Si(111), with one H on each top Si atom, etch step (*Si)GeH(OH)2 + H2O(g) → *SiH + GeH(OH)3(g) (H2O breaking the last Ge-Si back bond), 1.15 nm² cell / transition-state theory on rev-vdW-DF2//r2SCAN+rVV10 (remark: r2SCAN+rVV10 missed its lab check on barriers) / log10 of the rate per vacant site in s⁻¹ for barrier crossing from the gas phase, 1 Torr and 25 °C -21.3 / log10 of the rate per vacant site in s⁻¹ for barrier crossing from the gas phase, 1 Torr and 250 °C -11.4 / log10 of the rate per vacant site in s⁻¹ for barrier crossing from the gas phase, 1 Torr and 600 °C -6.0 / log10 k_ads→TS (s⁻¹) at 25 °C, adsorbed state as reactant -15.9 / log10 k_ads→TS (s⁻¹) at 250 °C, adsorbed state as reactant -3.9 / log10 k_ads→TS (s⁻¹) at 600 °C, adsorbed state as reactant 2.5
(101)-oriented α-cristobalite SiO₂ with 4.9 single surface silanol groups per square nanometer, etch step (*O)2SiF2 + CHF3(g) → (*O)SiF3 + *OCHF2 (CHF3 breaking the Si-O back bond; once the site has reacted with 1 HF), computational cell spanning 1.63 nm² in the surface plane / transition-state theory on RPBE//r2SCAN+rVV10 (remark: r2SCAN+rVV10 missed its lab check on barriers) / base-10 logarithm of the reaction rate in s⁻¹ per unoccupied site, starting from the gaseous reactant at 1 Torr and 25 °C -46.3 / base-10 logarithm of the reaction rate in s⁻¹ per unoccupied site, starting from the gaseous reactant at 1 Torr and 250 °C -25.8 / base-10 logarithm of the reaction rate in s⁻¹ per unoccupied site, starting from the gaseous reactant at 1 Torr and 600 °C -14.7
NH₂/NH-terminated β-Si₃N₄(0001) (6.0 NH₂/nm², 6.0 NH/nm²), etch step (*N)2(*NH)Si(OH) + HF(g) → (*N)2(*NH)SiF + H2O(g) (HF replacing OH), computational cell spanning 1.50 nm² in the surface plane / transition-state theory on r2SCAN+rVV10 (remark: this method missed its lab check on barriers) / base-10 logarithm of the reaction rate in s⁻¹ per unoccupied site, starting from the gaseous reactant at 1 Torr and 250 °C -7.2 / base-10 logarithm of the reaction rate in s⁻¹ per unoccupied site, starting from the gaseous reactant at 1 Torr and 600 °C -3.3 / log10 of the elementary-step rate constant in s⁻¹ from the adsorbed state at T = 25 °C -16.3 / log10 of the elementary-step rate constant in s⁻¹ from the adsorbed state at T = 250 °C -4.2 / log10 of the elementary-step rate constant in s⁻¹ from the adsorbed state at T = 600 °C 2.3
OH-covered a-InGaZnO₄ with 6.9 OH nm⁻², reaction O-TiCl3* + H2O → O-TiCl2(OH)* + HCl (co-reactant's ligand exchange; following O-H* + TiCl4 → O-TiCl3* + HCl; the grafted Ti is bonded to one O and one OH of the surface), cell cross-section 1.16 nm² parallel to the surface / transition-state theory on HSE06-D3(BJ)//r2SCAN+rVV10 (remark: r2SCAN+rVV10 missed its lab check on barriers; one patch of a glass that a learned potential made; the products lie above the transition state) / log₁₀ of the rate of crossing the barrier from the gas, per free site, in s⁻¹, at p = 1 Torr and T = 100 °C 2.3 / log₁₀ of the rate of crossing the barrier from the gas, per free site, in s⁻¹, at p = 1 Torr and T = 200 °C 2.2 / log₁₀ of the rate of crossing the barrier from the gas, per free site, in s⁻¹, at p = 1 Torr and T = 300 °C 2.1 / log₁₀ of the rate of crossing the barrier from the gas, per free site, in s⁻¹, at p = 1 Torr and T = 400 °C 2.1 / log10 k_ads→TS (k in s⁻¹) at 100 °C 4.7 / log10 k_ads→TS (k in s⁻¹) at 200 °C 6.4
otherwise H-covered 4H-SiC(000-1) with bilayer steps, reaction C2H2(g) → C2H2* (addition to dangling bonds; one C atom bonds to each site) at an atom of a step's edge and a top atom bonded to it (bare Si and bare C), 2.62 nm² cell / transition-state theory on HSE06-D3(BJ)//r2SCAN+rVV10 (remark: r2SCAN+rVV10 missed its lab check on barriers) / log₁₀ of the rate of crossing the barrier from the gas, per free site, in s⁻¹, at p = 1 Torr and T = 1100 °C 3.6 / log₁₀ of the rate of crossing the barrier from the gas, per free site, in s⁻¹, at p = 1 Torr and T = 1350 °C 3.6 / log₁₀ of the rate of crossing the barrier from the gas, per free site, in s⁻¹, at p = 1 Torr and T = 1600 °C 3.6 / log10 k_ads→TS (k in s⁻¹) at 1100 °C 11.3 / log10 k_ads→TS (k in s⁻¹) at 1350 °C 11.4
otherwise Cl-covered Ge(001) with a (2×1) reconstruction, reaction AsH3(g) → AsH2* + H* (dissociative adsorption) at the two atoms of one dimer (bare Ge and bare Ge), cell cross-section 2.56 nm² parallel to the surface / transition-state theory on rev-vdW-DF2//r2SCAN+rVV10 (remark: r2SCAN+rVV10 missed its lab check on barriers) / log₁₀ of the rate of crossing the barrier from the gas, per free site, in s⁻¹, at p = 1 Torr and T = 300 °C 3.5 / log₁₀ of the rate of crossing the barrier from the gas, per free site, in s⁻¹, at p = 1 Torr and T = 400 °C 3.3 / log₁₀ of the rate of crossing the barrier from the gas, per free site, in s⁻¹, at p = 1 Torr and T = 500 °C 3.2 / log10 k_ads→TS (k in s⁻¹) at 300 °C 5.4 / log10 k_ads→TS (k in s⁻¹) at 400 °C 6.5 / log10 k_ads→TS (k in s⁻¹) at 500 °C 7.3
H-covered pseudomorphic Si₀.₅Ge₀.₅(001)-2×1 with the in-plane lattice of Si, film strain −2.0%, reaction SiH4(g) + H* → SiH3* + H2(g) (exchange with a surface group; the molecule's Si atom gives one of its own H atoms to the leaving group, and takes the surface's) at a surface Si atom, cell cross-section 2.36 nm² parallel to the surface / transition-state theory on rev-vdW-DF2//r2SCAN+rVV10 (remark: not checked against measurements; one random arrangement of the alloy) / log₁₀ of the rate of crossing the barrier from the gas, per free site, in s⁻¹, at p = 1 Torr and T = 400 °C -10.2 / log₁₀ of the rate of crossing the barrier from the gas, per free site, in s⁻¹, at p = 1 Torr and T = 600 °C -6.5 / log₁₀ of the rate of crossing the barrier from the gas, per free site, in s⁻¹, at p = 1 Torr and T = 800 °C -4.1 / log₁₀ of the rate of crossing the barrier from the gas, per free site, in s⁻¹, at p = 1 Torr and T = 1000 °C -2.5
clean Si(001)-2×1 with a single Sn atom immediately beneath the site, reaction SiH3CH3(g) → SiH2CH3* + H* (dissociative adsorption) at the two atoms of one dimer (bare Si and bare Si), cell cross-section 2.36 nm² parallel to the surface / transition-state theory on rev-vdW-DF2//r2SCAN+rVV10 (remark: r2SCAN+rVV10 missed its lab check on barriers) / log₁₀ of the rate of crossing the barrier from the gas, per free site, in s⁻¹, at p = 1 Torr and T = 400 °C 2.6 / log₁₀ of the rate of crossing the barrier from the gas, per free site, in s⁻¹, at p = 1 Torr and T = 600 °C 2.5 / log₁₀ of the rate of crossing the barrier from the gas, per free site, in s⁻¹, at p = 1 Torr and T = 800 °C 2.4 / log₁₀ of the rate of crossing the barrier from the gas, per free site, in s⁻¹, at p = 1 Torr and T = 1000 °C 2.4 / log10 k_ads→TS (k in s⁻¹) at 400 °C 9.6 / log10 k_ads→TS (k in s⁻¹) at 600 °C 10.2